Computed values

tetragonal HfPd14Zn in P4/mmm by r2SCAN meta-GGA -> DOS at the Fermi level 0.88 per eV per atom
Sr5Pd4 in C2/m by r2SCAN meta-GGA -> DOS at the Fermi level 0.33 per eV per atom
Hf10CuSb5 in I422 by r2SCAN meta-GGA -> DOS at the Fermi level 0.48 per eV per atom
tetragonal Ni12ZnSb3 in P4/mmm by r2SCAN meta-GGA -> DOS at the Fermi level 0.63 per eV per atom
hexagonal TbPdSb in P6_3/mmc by r2SCAN meta-GGA -> DOS at the Fermi level 0.30 per eV per atom
orthorhombic Hf4AlN2 in Cmcm by r2SCAN meta-GGA -> DOS at the Fermi level 0.35 per eV per atom
rhombohedral VS2 in R-3m by r²SCAN+rVV10 -> DOS at the Fermi level 0.17 per eV per atom
monoclinic Y6SbS5 in C2/m by r2SCAN meta-GGA -> DOS at the Fermi level 0.40 per eV per atom
hexagonal La3Rh2PtSn3 in P-62m by r2SCAN meta-GGA -> DOS at the Fermi level 0.51 per eV per atom
cubic MgTiPtZn in F-43m by r2SCAN meta-GGA -> DOS at the Fermi level 0.48 per eV per atom
monoclinic Ta2PtSe2S4 in C2/m by r²SCAN+rVV10 -> DOS at the Fermi level 0.13 per eV per atom
SrAuIn in P-62m by r2SCAN meta-GGA -> DOS at the Fermi level 0.53 per eV per atom